Calculated properties

trigonal F9MgNi2Tl3 (P-3m1, no. 164) was studied in r2SCAN+U, where its sizes of spin moments (with spin-orbit coupling, Ni) equals 1.76 μB.
orthorhombic GeS5ScSr2 (Cmc2_1, no. 36) was studied in r²SCAN, where its states at the Fermi level equals 0.061 per eV per atom.